Calculations on a (110)-oriented surface of Rb2HgO2 [I4/mmm] (5.8 Å thick) with HSE12s+SOC yield an EA of 1.1 eV.

Calculations on Ir substituting for Si in Bi4Si3O12 [I-43d] (1 in 6) with MACE-MPA-0 (machine-learned potential) yield an energy of substitution of 8.7 eV.

Calculations on the neutral Ni vacancy (VNi) (site 3 of 3) in Ca2Ni3P4 [P-4m2] (36-atom supercell) with LDA yield a N(E) within ~0.4 eV of EF of 0.490 states/eV per atom.

Calculations on Mo substituting for Mn in La2MnIr3P4 [P-4m2] (1 in 4) with PBEsol+DMFT yield a largest paramagnetic-state d-shell local moment at long times of 3.070 μB and a maximum instantaneous local moment of a d shell of 3.328 μB.

With PBEsol, we obtain for a (001)-oriented surface of YRe4Si2 [P42/mnm] (4.1 Å thick) a N(E) within ~0.2 eV of EF of 0.832 states/eV per atom.

With TASK, we obtain for a neutral O vacancy (4-fold site) in KLaTi2O6 [C2/m] (30-atom cell) a calculated maximum gap around the Fermi energy of 3.172 eV and a calculated E_LUMO − E_HOMO of 1.273 eV.

With HISS+SOC, we obtain for WAl5 [P6322] a N(E) within ~0.4 eV of EF of 0.132 states/eV per atom.

With r²SCAN, we obtain for Al2PAs [C2/m] a N(E) within ~0.4 eV of EF of 0.168 states/eV per atom.

Calculations on Pt7Ga2Sn [I4/mmm] with PBEsol yield an atomic volume of 16 A^3/atom.

Calculations on a Ta-for-Lu substitution (TaLu) in Lu2Si2O7 (lutetium pyrosilicate) [C2/m] (1/6 substitution) with BLYP yield a cell spin magnetic moment of 2 μB and a maximum spin magnetic moment on a single atom of 1.484 μB.

With HSE06, we obtain for a (110)-oriented surface of YSc4 [I4/m] (10.4 Å thick) a N(E) within ~0.2 eV of EF of 1.364 states/eV per atom.

With WC, we obtain for Zr6AlCrO2 [Amm2] a N(E) within ~0.4 eV of EF of 0.751 states/eV per atom.